We ran r²SCAN on an O atom (bonded to 2 In and 1 Zn; to 2 In and 2 Zn without the defect; 1.67 Å from the defect) at interstitial H (charge -1; as a hydroxyl; nearest metals Zn at 2.5 Å, Zn at 2.6 Å, Zn at 2.6 Å, Zn at 2.6 Å and In at 2.7 Å) in amorphous multicomponent oxide with In, Ga and Zn cations in a mole ratio of 1:1:2 (remark: not checked against measurements; a learned potential made the glass; it may ionize in a larger cell; metals trap two of the electrons, and in HSE06 such forms are almost never as stable as charge +1; includes a lasting rearrangement of the glass; without the cell's charged background, about 0.2 eV higher per unit of positive charge; with the core hole its sign may differ) and found that its initial-state O 1s core-level binding energy shift relative to the O average in the defect-free film is -0.26 eV and its change in the atom's initial-state O 1s binding energy on introducing the defect is -0.08 eV.

We ran r²SCAN on an O atom (bonded to 3 In; 3.29 Å from the defect) at an O vacancy holding one H (charge +1; as H on metal; the missing O was bonded to 1 In and 2 Ga; nearest metals Ga at 1.9 Å, Ga at 2.2 Å, In at 2.8 Å, In at 3.4 Å and In at 3.5 Å) in amorphous multicomponent oxide with In, Ga and Zn cations in a mole ratio of 3:1:1 (remark: not checked against measurements; a learned potential made the glass; without the cell's charged background, about 0.2 eV higher per unit of positive charge; with the core hole its sign may differ) and found that its initial-state O 1s core-level binding energy shift relative to the O average in the defect-free film is -0.18 eV and its change in the atom's initial-state O 1s binding energy on introducing the defect is 0.02 eV.

When an O atom (bonded to 3 Ga; 3.23 Å from the defect) at an O vacancy (charge +2; the missing O was bonded to 3 Ga; nearest metals Ga at 1.7 Å, Ga at 1.9 Å, Ga at 2.5 Å, Ga at 3.3 Å and Zn at 3.3 Å) in non-crystalline Ga-Zn oxide of metal composition Ga:Zn = 2:1 is calculated with r²SCAN (remark: not checked against measurements; a learned potential made the glass; includes a lasting rearrangement of the glass; without the cell's charged background, about 0.2 eV higher per unit of positive charge; with the core hole its sign may differ), the initial-state O 1s core-level binding energy shift relative to the O average in the defect-free film is -0.01 eV and the change in the atom's initial-state O 1s binding energy on introducing the defect is -0.02 eV.

We ran r²SCAN on an O atom (bonded to 3 Ga; 3.87 Å from the defect) at interstitial H (charge -1; as H on metal; nearest metals Ga at 1.6 Å, Ga at 2.3 Å, Ga at 2.4 Å, Ga at 2.9 Å and In at 3.2 Å) in amorphous In-Ga oxide (In:Ga = 1:5) (remark: not checked against measurements; a learned potential made the glass; usually not the lowest form at this charge; without the cell's charged background, about 0.2 eV higher per unit of positive charge; with the core hole its sign may differ) and found that its initial-state O 1s core-level binding energy shift relative to the O average in the defect-free film is -0.17 eV and its change in the atom's initial-state O 1s binding energy on introducing the defect is -0.21 eV.

We ran r²SCAN on an O atom (bonded to 3 Ga; 2.81 Å from the defect) at an O vacancy (charge +2; the missing O was bonded to 2 Ga and 1 Zn; nearest metals Ga at 2.3 Å, Zn at 2.4 Å, Ga at 2.6 Å, Ga at 3.5 Å and Ga at 3.6 Å) in amorphous multicomponent oxide with In, Ga and Zn cations in a mole ratio of 1:4:1 (remark: not checked against measurements; a learned potential made the glass; without the cell's charged background, about 0.2 eV higher per unit of positive charge; with the core hole its sign may differ) and found that its initial-state O 1s core-level binding energy shift relative to the O average in the defect-free film is 0.24 eV and its change in the atom's initial-state O 1s binding energy on introducing the defect is 0.46 eV.

We ran r²SCAN on an O atom (bonded to 2 In and 1 Ga; 2.52 Å from the defect) at interstitial H (charge +1; as a hydroxyl; nearest metals Ga at 2.6 Å, In at 2.7 Å, In at 2.8 Å, In at 2.8 Å and Ga at 3.1 Å) in non-crystalline In-Ga oxide of metal composition In:Ga = 2:1 (remark: not checked against measurements; a learned potential made the glass; without the cell's charged background, about 0.2 eV higher per unit of positive charge; with the core hole its sign may differ) and found that its initial-state O 1s core-level binding energy shift relative to the O average in the defect-free film is -0.07 eV and its change in the atom's initial-state O 1s binding energy on introducing the defect is 0.19 eV.

When an O atom (of a hydroxyl; neighbours Ga at 1.85 Å (which has 4 O), Zn at 2.13 Å (5 O); H at 0.981 Å; 0.98 Å from the defect) at interstitial H (charge -1; as a hydroxyl; nearest metals Ga at 2.3 Å, Ga at 2.5 Å, Ga at 2.6 Å, Zn at 2.7 Å and Ga at 2.9 Å) in non-crystalline Ga-Zn oxide of metal composition Ga:Zn = 5:1 is calculated with r²SCAN (remark: not checked against measurements; a learned potential made the glass; metals trap two of the electrons; without the cell's charged background, about 0.2 eV higher per unit of positive charge; with the core hole its sign may differ), the initial-state O 1s core-level binding energy shift relative to the O average in the defect-free film is 0.23 eV and the change in the atom's initial-state O 1s binding energy on introducing the defect is -0.20 eV.

We ran r²SCAN on an O atom (bonded to 1 Ga and 3 Zn; 3.05 Å from the defect) at an O vacancy holding one H (charge -1; as H on metal; the missing O was bonded to 1 Ga and 3 Zn; nearest metals Ga at 1.8 Å, Zn at 2.1 Å, Zn at 2.2 Å, Zn at 2.8 Å and Zn at 3.2 Å) in amorphous Ga-Zn oxide (Ga:Zn = 1:2) (remark: not checked against measurements; a learned potential made the glass; metals trap two of the electrons, and in HSE06 such forms are almost never as stable as charge +1; without the cell's charged background, about 0.2 eV higher per unit of positive charge; with the core hole its sign may differ) and found that its initial-state O 1s core-level binding energy shift relative to the O average in the defect-free film is 0.45 eV and its change in the atom's initial-state O 1s binding energy on introducing the defect is -0.13 eV.

When an O atom (neighbours In at 2.08 Å (which has 5 O), In at 2.18 Å (5 O), In at 2.25 Å (4 O), In at 2.37 Å (5 O); 2.96 Å from the defect) at an O vacancy holding one H (charge +1; as H on metal; the missing O was bonded to 2 In and 1 Ga; nearest metals In at 1.8 Å, In at 2.2 Å, Ga at 2.8 Å, In at 3.2 Å and In at 3.6 Å) in amorphous multicomponent oxide with In, Ga and Zn cations in a mole ratio of 10:1:1 is calculated with r²SCAN (remark: not checked against measurements; a learned potential made the glass; without the cell's charged background, about 0.2 eV higher per unit of positive charge; with the core hole its sign may differ), the initial-state O 1s core-level binding energy shift relative to the O average in the defect-free film is 0.28 eV and the change in the atom's initial-state O 1s binding energy on introducing the defect is 0.44 eV.

When an O atom (bonded to 2 In and 1 Ga; 3.94 Å from the defect) at an O vacancy (charge 0; the missing O was bonded to 2 In and 2 Ga; nearest metals Ga at 1.8 Å, In at 1.9 Å, Ga at 2.4 Å, In at 2.6 Å and Ga at 3.4 Å) in InGaZnO4 in a low-density amorphous state at 5.53 g/cm³ is calculated with r²SCAN (remark: not checked against measurements; a learned potential made the glass; with the core hole its sign may differ), the initial-state O 1s core-level binding energy shift relative to the O average in the defect-free film is -0.29 eV and the change in the atom's initial-state O 1s binding energy on introducing the defect is -0.18 eV.

When an O atom (bonded to 2 Ga and 1 Zn; 3.53 Å from the defect) at interstitial H (charge +1; as a hydroxyl; nearest metals Ga at 2.4 Å, Zn at 2.6 Å, Ga at 3.2 Å, Zn at 3.4 Å and Zn at 3.6 Å) in non-crystalline Ga-Zn oxide of metal composition Ga:Zn = 1:1 is calculated with r²SCAN (remark: not checked against measurements; a learned potential made the glass; includes a lasting rearrangement of the glass; without the cell's charged background, about 0.2 eV higher per unit of positive charge; with the core hole its sign may differ), the initial-state O 1s core-level binding energy shift relative to the O average in the defect-free film is 0.30 eV and the change in the atom's initial-state O 1s binding energy on introducing the defect is -0.17 eV.

We ran r²SCAN on an O atom (bonded to 3 In and 1 Zn; 2.95 Å from the defect) at an O vacancy (charge 0; the missing O was bonded to 2 In and 2 Zn; nearest metals In at 1.8 Å, Zn at 1.8 Å, Zn at 2.5 Å, In at 2.7 Å and Zn at 3.1 Å) in non-crystalline In-Zn oxide of metal composition In:Zn = 1:2 (remark: not checked against measurements; a learned potential made the glass; with the core hole its sign may differ) and found that its initial-state O 1s core-level binding energy shift relative to the O average in the defect-free film is -0.11 eV and its change in the atom's initial-state O 1s binding energy on introducing the defect is -0.10 eV.